Computed values

At the r2SCAN level, Zr10Ge6C (#162) shows a C_abs/V of a small sphere in water (400–700 nm) of 12 μm²/μm³ and a C_abs/V of a small sphere in water (700–1350 nm) of 6.1 μm²/μm³.
According to r2SCAN, Y3Ag2Al4 (#12) has a C_abs/V of a small sphere in water (400–700 nm) of 19 μm²/μm³ and a C_abs/V of a small sphere in water (700–1350 nm) of 5.3 μm²/μm³.
According to r2SCAN, TaNbMo2 (#225) has a C_abs/V of a small sphere in water (400–700 nm) of 12 μm²/μm³ and a C_abs/V of a small sphere in water (700–1350 nm) of 4.0 μm²/μm³.
According to r2SCAN, marcasite-type CoAs2 has a C_abs/V of a small sphere in water (400–700 nm) of 5.3 μm²/μm³ and a C_abs/V of a small sphere in water (700–1350 nm) of 2.5 μm²/μm³.
At the r2SCAN level, Sr3Pt4As4 (#71) shows a C_abs/V of a small sphere in water (400–700 nm) of 24 μm²/μm³ and a C_abs/V of a small sphere in water (700–1350 nm) of 7.3 μm²/μm³.
According to r2SCAN, Sr4Pd5P5 (Cmcm) has a C_abs/V of a small sphere in water (400–700 nm) of 21 μm²/μm³ and a C_abs/V of a small sphere in water (700–1350 nm) of 9.4 μm²/μm³.
According to r2SCAN, CaAgGe2 (#11) has a C_abs/V of a small sphere in water (400–700 nm) of 11 μm²/μm³ and a C_abs/V of a small sphere in water (700–1350 nm) of 8.8 μm²/μm³.
According to r2SCAN+rVV10, Te3Se (#123) has a C_abs/V of a small sphere in water (400–700 nm) of 1.7 μm²/μm³ and a C_abs/V of a small sphere in water (700–1350 nm) of 0.31 μm²/μm³.